Simulation summary

LuBO$_3$ [Pmmn, no. 59]; r²SCAN; lowest zone-centre optic mode frequency (negative when imaginary) 102.8 1/cm
La2InCd [P4/mmm]; PBEsol; lowest zone-centre optic mode frequency (negative when imaginary) 76.63 1/cm
Zr$_6$WPt [I4/mmm, no. 139], at 4.5 GPa; optPBE-vdW; DOS within ~0.2 eV of E$_F$ 1.106 states/eV per atom
ScZrAl [P4/nmm]; r²SCAN; room-temperature resistivity 44 μΩ·cm
FeCu2Ga4 [I4/mmm], -1% biaxial strain in the (100) plane; SG4; V/N 14 A^3/atom
BeS [P4$_2$/mnm, no. 136]; PBEsol (remark: without LO-TO splitting); maximum zone-center phonon frequency (no LO-TO splitting) 628 1/cm
CuC$_4$N$_2$H$_4$Cl$_2$ [C2/m, no. 12], at 1.5 GPa; HSE06+D3(BJ); maximum spin magnetic moment on a single atom 0.690 μ_B
HfSnSe$_2$Te$_2$ [C2/m, no. 12], -1% biaxial strain in the (100) plane; r²SCAN+D3(BJ) (remark: doubtful: it relaxed to a cell whose proportions differ from the given one's by over 8%; without LO-TO splitting); maximum zone-center phonon frequency (no LO-TO splitting) 208 1/cm
ZnCN$_2$ [R$\bar{3}$m, no. 166]; PBEsol; maximum zone-centre vibrational frequency of the computational cell 2048 1/cm
Cd4ZnSe5 [I-4m2]; r²SCAN; lowest zone-centre optic mode frequency (negative when imaginary) 34.70 1/cm
Mg2YSnN [P4/mmm]; HSE06; DOS within ~0.2 eV of E$_F$ 0.061 states/eV per atom
SrGaAlTe4 [P4/nbm]; HSE06; calculated energy band gap 1.6 eV
rutile SnO$_2$ [P4$_2$/mnm, no. 136], -3.6% biaxial strain in the (100) plane, other dimensions held; r²SCAN-L; elastic strain energy 49.48 meV/atom; average in-plane normal stress (+ tensile, − compressive) -17.98 GPa
HfW2MoSi4 [Pm]; PBEsol+DMFT; largest persistent d-electron local moment in the paramagnet 0.145 μ_B; max. d-shell μ$_{inst}$ 1.738 μ_B; quasiparticle mass renormalisation 1.047
CsRbAuF$_6$ [Cm, no. 8], +2% biaxial strain in the (010) plane; r²SCAN; elastic strain energy 1.824 meV/atom; average in-plane normal stress (+ tensile, − compressive) 0.757 GPa
TiMnRhSn [F$\bar{4}$3m, no. 216]; HSE12; calculated energy band gap 1.0 eV
cubic VFeSb, -2.4% biaxial strain in the (001) plane; PBEsol; lowest zone-centre optic mode frequency (negative when imaginary) 203.3 1/cm
Nb$_2$Cu [P4/nmm, no. 129]; vdW-DF3-opt1; DOS within ~0.4 eV of E$_F$ 0.774 states/eV per atom
Y$_2$N [R$\bar{3}$m, no. 166]; PBEsol; lowest zone-centre optic mode frequency (negative when imaginary) 138.9 1/cm
Ba$_2$Ca$_2$SbTe$_2$Cl [I4/mmm, no. 139]; mBEEF (remark: doubtful: the cell and its end members may not have kept one structure); ΔH$_{mix}$ relative to Ba$_4$SbTe$_2$Cl (I4/mmm) and Ca$_4$SbTe$_2$Cl (I4/mmm) 42.30 meV/atom
Fe$_2$CoNi [F222, no. 22]; PBEsol; crystallographic density D$_x$ 8.788 g/cm^3; average nearest-neighbor distance ⟨d$_{NN}$⟩ 2.453 Å; mean nearest-neighbour (NN) distance of iron for a coordination number of 12 2.484 Å
SrNiZnGe$_2$ [I4mm, no. 107]; AM05; DOS within ~0.2 eV of E$_F$ 0.459 states/eV per atom
Ca2BN2Cl [R-3m]; LDA (remark: doubtful); reciprocal of the direction-averaged inverse hole effective mass 3.810 m_0
TiPtAl$_2$ [Fm$\bar{3}$m, no. 225]; PBEsol; elastic stiffness constant C$_{12}$ 130.1 GPa; elastic stiffness constant C$_{44}$ 84.93 GPa; maximum spin magnetic moment on a single atom 1.423 μ_B; Hill-averaged Poisson ratio 0.329; polycrystalline longitudinal sound velocity 5.261 km s⁻¹; v$_t$ (polycrystal) 2.655 km s⁻¹
Cs$_2$Pb$_2$Cl$_5$Br [Amm2, no. 38]; r²SCAN; V/N 37 A^3/atom
Ba$_2$CdH$_6$ [P$\bar{3}$m1, no. 164]; HSE06; calculated minimum direct band gap 2.448 eV
YAgSe$_2$ [P$\bar{3}$m1, no. 164]; r²SCAN (remark: without LO-TO splitting); maximum zone-center phonon frequency (no LO-TO splitting) 206 1/cm
ZnHgC$_4$N$_4$Se$_3$S [P1, no. 1]; PBEsol; Debye temperature from elastic constants 117.4 K
In$_4$P$_2$AsSb [P3m1, no. 156]; PBEsol; lowest zone-centre optic mode frequency (negative when imaginary) 29.50 1/cm; directionally averaged lattice thermal conductivity κ$_L$ at 300 K 11.01 W/(m K); κ$_L$ perpendicular to c at 300 K 12.23 W/(m K); average κ$_L$ at 300 K (isotopically pure) 11.04 W/(m K)
LaPtSn [P$\bar{6}$m2, no. 187], -2.4% biaxial strain in the (11-20) plane; rMS-RPBEl (remark: doubtful); elastic strain energy 7.992 meV/atom
Ga$_3$AlN$_2$Sb$_2$ [Cmm2, no. 35]; LDA; V/N 18 A^3/atom
tetragonal SrTiO$_3$ [I4/mcm, no. 140], +2.4% shear strain between [110] and [001]; HSE06; lowest zone-centre optic mode frequency (negative when imaginary) -119.1 1/cm